{"formula": "orthorhombic Ta3B4", "sg": "Immm, No. 71", "case": "niobium incorporated on the tantalum sublattice (12-fold site), on 1 of 15 sublattice sites", "xc": "AM05", "density of states within about 0.4 eV of the Fermi level [states/eV per atom]": 0.274}
{"formula": "Mo2VSnS8", "sg": "P3m1", "case": "In substituting for Mo (site 1 of 2), 1 in 6", "xc": "DFT-HSE06", "density of states within about 0.4 eV of the Fermi level [states/eV per atom]": 0.138, "spin polarisation near the Fermi level [%]": -6.55, "largest spin moment on one atom [μB]": 1.203}
{"formula": "hcp Ti", "case": "platinum substitutional, on 1 of 36 sublattice sites", "xc": "DFT-HSE06", "density of states within about 0.4 eV of the Fermi level [states/eV per atom]": 0.731}
{"formula": "monoclinic Ca2Pt2In3Sn", "sg": "Cm, No. 8", "case": "zinc incorporated on the indium sublattice (next to 5 Ca, 3 In, 3 Pt and 1 Sn), Zn doping level: 8.33%", "xc": "DFT-HSE06", "density of states within about 0.4 eV of the Fermi level [states/eV per atom]": 0.314}
{"formula": "tetragonal Ca2ScRh7P3", "sg": "I-4m2, No. 119", "case": "neutral phosphorus vacancy defect (5-fold site), 26 atoms per supercell", "xc": "DFT-PBEsol", "density of states within about 0.4 eV of the Fermi level [states/eV per atom]": 0.664}
{"formula": "ScTaFe4", "sg": "F-43m", "case": "neutral Fe-on-Sc antisite, 24-atom cell", "xc": "DFT-PBEsol", "density of states within about 0.4 eV of the Fermi level [states/eV per atom]": 1.048, "spin polarisation near the Fermi level [%]": -18.05, "net spin moment of the cell [μB]": 25.4, "largest spin moment on one atom [μB]": 2.427}
{"formula": "V2Co2Zn", "sg": "P4/mbm", "xc": "HSE12", "density of states within about 0.4 eV of the Fermi level [states/eV per atom]": 0.334}
{"formula": "tetragonal Ag6SnSb", "sg": "P4/mmm, No. 123", "xc": "mBEEF", "density of states within about 0.4 eV of the Fermi level [states/eV per atom]": 0.275}